## Bi2Br7Rb (P-1), H interstitial (H_i)
r2SCAN+rVV10, against HSE06's band edges results
depth of the donor charge transition level from the CBM: 1.41 eV
acceptor ionisation energy (EA − EV): 2.29 eV

## MgNaSb (P4/nmm), H interstitial (H_i)
r2SCAN+rVV10, against HSE06's band edges results
depth of the donor charge transition level from the CBM: 0.94 eV
interstitial hydrogen acceptor energy EA − EV: 0.65 eV
energy separation between the deepest defect level and the nearest band edge: 0.65 eV

## CuLiO2 (C2/m), H interstitial (H_i)
r2SCAN, against HSE06's band edges results
depth of the donor charge transition level from the CBM: 0.60 eV
interstitial hydrogen acceptor energy EA − EV: 2.32 eV
energy separation between the deepest defect level and the nearest band edge: 0.60 eV

## zinc aluminum telluride (ZnAl2Te4) (Pc), H interstitial (H_i)
r2SCAN, against HSE06's band edges results
depth of the donor charge transition level from the CBM: 1.50 eV
interstitial hydrogen acceptor energy EA − EV: 1.02 eV
energy separation between the deepest defect level and the nearest band edge: 1.02 eV

## vacancy-ordered double perovskite Rb2TeCl6 (Fm-3m), interstitial H
r2SCAN+rVV10, against HSE06's band edges results
depth of the donor charge transition level from the CBM: 1.32 eV
acceptor ionisation energy (EA − EV): 2.35 eV
energy separation between the deepest defect level and the nearest band edge: 1.32 eV

## ordered RaTe0.5Se0.5 (R-3m), Sb incorporated on the Te sublattice (Sb_Te)
r2SCAN+rVV10, against HSE06's band edges results
depth of the donor charge transition level from the CBM: 2.07 eV
acceptor ionisation energy (EA − EV): 1.43 eV
energy separation between the deepest defect level and the nearest band edge: 1.21 eV

## boron monoarsenide (BAs) (R3m), Be incorporated on the B sublattice (Be_B)
r2SCAN, against HSE06's band edges results
depth of the donor charge transition level from the CBM: 1.85 eV

## Zn3S2F2 (I-4m2), Li on Zn's site
r2SCAN, against HSE06's band edges results
depth of the donor charge transition level from the CBM: 3.80 eV
dopant acceptor level above the valence band maximum: 1.04 eV
energy separation between the deepest defect level and the nearest band edge: 1.04 eV

## Ba4Bi2Te (I-42d), H interstitial (H_i)
r2SCAN+rVV10, against HSE06's band edges results
depth of the donor charge transition level from the CBM: 1.11 eV
interstitial hydrogen acceptor energy EA − EV: 0.34 eV
energy separation between the deepest defect level and the nearest band edge: 0.34 eV

## Ca3Al2P4 (C2/c), interstitial H
r2SCAN, against HSE06's band edges results
depth of the donor charge transition level from the CBM: 0.79 eV
acceptor ionisation energy (EA − EV): 1.14 eV
energy separation between the deepest defect level and the nearest band edge: 0.79 eV

## orthorhombic indium(II) sulfide (Pnnm), H interstitial (H_i)
r2SCAN+rVV10, against HSE06's band edges results
depth of the donor charge transition level from the CBM: 0.31 eV
interstitial hydrogen acceptor energy EA − EV: 1.49 eV
energy separation between the deepest defect level and the nearest band edge: 0.31 eV

## Ba2BiCaI4Li (Cmc2_1), H interstitial (H_i)
r2SCAN, against HSE06's band edges results
depth of the donor charge transition level from the CBM: 0.69 eV
acceptor ionisation energy (EA − EV): 0.68 eV
energy separation between the deepest defect level and the nearest band edge: 0.68 eV
defect formation energy of the +1 hydrogen interstitial at the valence band edge with respect to gaseous H2: 0.67 eV

## Cl5CuLi4 (I4/m), H interstitial (H_i)
r2SCAN+rVV10, against HSE06's band edges results
depth of the donor charge transition level from the CBM: 2.91 eV
interstitial hydrogen acceptor energy EA − EV: 1.44 eV
energy separation between the deepest defect level and the nearest band edge: 1.44 eV

## HfS3Zn (Pnma), P incorporated on the S sublattice (P_S)
r2SCAN, against HSE06's band edges results
depth of the donor charge transition level from the CBM: 1.70 eV
dopant acceptor level above the valence band maximum: 0.96 eV
energy separation between the deepest defect level and the nearest band edge: 0.96 eV

## BrCuSe3 (Pmna), H interstitial (H_i)
r2SCAN+rVV10, against HSE06's band edges results
depth of the donor charge transition level from the CBM: 1.26 eV
acceptor ionisation energy (EA − EV): 0.86 eV
energy separation between the deepest defect level and the nearest band edge: 0.86 eV

## I5InPb2 (I4/mcm), H interstitial (H_i)
r2SCAN+rVV10, against HSE06's band edges results
depth of the donor charge transition level from the CBM: 0.80 eV
interstitial hydrogen acceptor energy EA − EV: 1.61 eV
energy separation between the deepest defect level and the nearest band edge: 0.80 eV